Computed values

1. Ba2HfS4 in I4/mmm: r2SCAN+rVV10 VB1–VB2 splitting at the VBM 0.16 eV, minimum energy separation to the next conduction band for states near the CBM 0.93 eV, min[E_VB1(k) − E_VB2(k)] for the top two valence bands near the VBM 0.08 eV
2. CaGeI4 in Pmma: DFT (r2SCAN) VB1–VB2 splitting at the VBM 0.88 eV, minimum energy separation to the next conduction band for states near the CBM 2.00 eV, closest approach in energy of the top valence band to the next lower band around the VBM 0.65 eV, avg. in-plane mh* from r2SCAN 0.49 mₑ
3. rhombohedral LiCrTeSe in No. 160: r2SCAN+rVV10 VB1–VB2 splitting at the VBM 0.00 eV, minimum energy separation to the next conduction band for states near the CBM 0.53 eV, closest approach in energy of the top valence band to the next lower band around the VBM 0.00 eV
4. K2SrNb2O7 in I4/mmm: a calculation of effective masses (r2SCAN on HSE06's structure, without spin-orbit coupling) VB1–VB2 splitting at the VBM 0.03 eV, minimum energy separation to the next conduction band for states near the CBM 0.07 eV, closest approach in energy of the top valence band to the next lower band around the VBM 0.00 eV
5. monoclinic ZrBrCl4 in No. 5: DFT (r2SCAN) VB1–VB2 splitting at the VBM 0.17 eV, minimum energy separation to the next conduction band for states near the CBM 1.03 eV, closest approach in energy of the top valence band to the next lower band around the VBM 0.04 eV, limited electron density-of-states effective mass (r2SCAN) 2.41 mₑ
6. orthorhombic Ba2Mn2SbAsF2 in No. 51: DFT (r2SCAN) VB1–VB2 splitting at the VBM 0.01 eV, minimum energy separation to the next conduction band for states near the CBM 0.00 eV, closest approach in energy of the top valence band to the next lower band around the VBM 0.00 eV
7. trigonal TlPb2Nb3O10 in No. 156: DFT (r2SCAN) VB1–VB2 splitting at the VBM 0.09 eV, minimum energy separation to the next conduction band for states near the CBM 0.36 eV, closest approach in energy of the top valence band to the next lower band around the VBM 0.00 eV, splitting between the spin-up and spin-down conduction band minima 0.00 eV, energy separation between the VBM and the opposite-spin valence band edge 0.00 eV
8. orthorhombic YSeBr in No. 59: r2SCAN+rVV10 VB1–VB2 splitting at the VBM 0.08 eV, minimum energy separation to the next conduction band for states near the CBM 0.00 eV, closest approach in energy of the top valence band to the next lower band around the VBM 0.03 eV, splitting between the spin-up and spin-down conduction band minima 0.00 eV, energy separation between the VBM and the opposite-spin valence band edge 0.00 eV, average in-plane hole effective mass 0.55 mₑ
9. La2ZnO4 in I4/mmm: DFT (r2SCAN) VB1–VB2 splitting at the VBM 2.20 eV, minimum energy separation to the next conduction band for states near the CBM 1.17 eV, closest approach in energy of the top valence band to the next lower band around the VBM 1.81 eV
10. triclinic La2Cd3Sn3O12 in No. 1: DFT (r2SCAN) VB1–VB2 splitting at the VBM 0.42 eV, minimum energy separation to the next conduction band for states near the CBM 2.73 eV, closest approach in energy of the top valence band to the next lower band around the VBM 0.28 eV, splitting between the spin-up and spin-down conduction band minima 0.00 eV, energy separation between the VBM and the opposite-spin valence band edge 0.00 eV
11. ZrI2 in Pmn21: DFT (r2SCAN) VB1–VB2 splitting at the VBM 0.46 eV, minimum energy separation to the next conduction band for states near the CBM 0.00 eV, closest approach in energy of the top valence band to the next lower band around the VBM 0.21 eV, r2SCAN mean effective mass m* of the heavier carrier type 1.00 mₑ, electron–hole directional contrast (r2SCAN) 12.2
12. CdZnGe2O6 in Pbca: DFT (r2SCAN) VB1–VB2 splitting at the VBM 0.00 eV, minimum energy separation to the next conduction band for states near the CBM 0.55 eV, closest approach in energy of the top valence band to the next lower band around the VBM 0.00 eV, splitting between the spin-up and spin-down conduction band minima 0.00 eV, energy separation between the VBM and the opposite-spin valence band edge 0.00 eV
13. tetragonal SrTiN2 in No. 129: DFT (r2SCAN) VB1–VB2 splitting at the VBM 0.00 eV, smallest vertical energy difference between the electron band and the next band near the CB edge 1.65 eV, closest approach in energy of the top valence band to the next lower band around the VBM 0.00 eV
14. B1 lead(II) sulfide: DFT (r2SCAN) VB1–VB2 splitting at the VBM 1.82 eV, minimum energy separation to the next conduction band for states near the CBM 1.47 eV, closest approach in energy of the top valence band to the next lower band around the VBM 1.73 eV
15. rhombohedral Cd5Te4Cl2 in No. 160: r2SCAN+rVV10 VB1–VB2 splitting at the VBM 0.00 eV, minimum energy separation to the next conduction band for states near the CBM 0.94 eV, closest approach in energy of the top valence band to the next lower band around the VBM 0.00 eV, splitting between the spin-up and spin-down conduction band minima 0.00 eV, energy separation between the VBM and the opposite-spin valence band edge 0.00 eV
16. monoclinic BaPtV2O8 in No. 12: DFT (r2SCAN) VB1–VB2 splitting at the VBM 0.48 eV, minimum energy separation to the next conduction band for states near the CBM 0.22 eV, closest approach in energy of the top valence band to the next lower band around the VBM 0.33 eV